1. indium(III) phosphide, point defect As(In), charge state +1, total spin 1/2, approximate point group Td (-43m): PBEsol on HSE06 geometries net unpaired spin on all arsenic atoms combined 0.08 electrons, net unpaired spin on all indium atoms combined 0.13 electrons, net unpaired spin on all phosphorus atoms combined 0.79 electrons
2. gallium(III) nitride, nearest-neighbor P(N)–As(N) pair, +1 charge state, S = 1/2, symmetry close to C1: DD-PBE0 on HSE06 geometries net unpaired spin on all arsenic atoms combined 0.29 electrons, net unpaired spin on all gallium atoms combined 0.20 electrons, net unpaired spin on all nitrogen atoms combined 0.26 electrons, net unpaired spin on all phosphorus atoms combined 0.25 electrons